DFT results

Formula  Case  Method  Remark  Intrinsic coercive field from the path's steepest slope (forward) [MV/cm]  Intrinsic coercive field from the path's steepest slope (backward) [MV/cm]
wurtzite GaN with Ca on 8.33% of the cation sites and Hf on 8.33% of the cation sites  (0001) film at 0% biaxial strain, one quasi-random Ga40Ca4Hf4N48 cell, uniform polarization reversal through the layered hexagonal structure  r2SCAN+rVV10  this method missed its lab check; real films switch at far lower fields  35.3  34.2
polar o-HfO2 co-doped on the cation sublattice with Sr (6.25%) and W (6.25%)  unstressed, one Hf28Sr2W2O64 SQS, uniform polarization inversion, SA-type oxygen displacement across the cation planes, Pbcm structure on the path  DFT (PBEsol)  the same calculation in r2SCAN+rVV10 missed its lab check; real films switch at far lower fields  18.4  17.9
w-Al0.75Sc0.25N with 4.17% As on the anion sublattice  cell relaxed to zero stress, single Al36Sc12N46As2 SQS, all units switched together via the layered hexagonal phase  DFT (PBEsol)  the same calculation in r2SCAN+rVV10 missed its lab check; real films switch at far lower fields  19.2  16.9
polar orthorhombic Hf0.5Zr0.5O2 (space group 29) with cation-site Ga at 12.5% and compensating O vacancies on 3.12% of the O sublattice  (001) film, -2% biaxial strain, Hf14Zr14Ga4O62 SQS cell, homogeneous polarization switching via Pbcm with O crossing the cation planes  DFT (r2SCAN)  the same calculation in r2SCAN+rVV10 missed its lab check; includes an atom's hop to another site; real films switch at far lower fields  14.8  12.2
Zr-doped wurtzite ZnO with Zr on 2.08% of cation sites and charge-compensating vacancies on 2.08% of cation sites  cell relaxed to zero stress, single Zn46ZrO48 SQS, all units switched together via the layered hexagonal phase  DFT (PBEsol)  the same calculation in r2SCAN+rVV10 missed its lab check; real films switch at far lower fields  15.4  16.3
w-ZnO with Na at 8.33% of the metal sites and charge-balancing vacancies at 4.17% of the O sites  cell relaxed to zero stress, single Zn44Na4O46 SQS, all units switched together via the layered hexagonal phase  DFT (r2SCAN)  the same calculation in r2SCAN+rVV10 missed its lab check; real films switch at far lower fields  16.9  17.5
polar orthorhombic (Pca21) HfO2 with Sr on 3.12% of the cation sites and Ta on 6.25% of the cation sites  stress-free, one quasi-random Hf29Ta2SrO64 cell, uniform polarization reversal with oxygen crossing the cation planes, through Pbcm  DFT (r2SCAN)  the same calculation in r2SCAN+rVV10 missed its lab check; real films switch at far lower fields  18.9  20.0
o-ZrO2 (Pca2₁, polar)  (101)-oriented film under -3% epitaxial (biaxial) strain, coherent switching in which polar and spacer layers interchange  r2SCAN+rVV10  this method missed its lab check; real films switch at far lower fields  7.9  8.0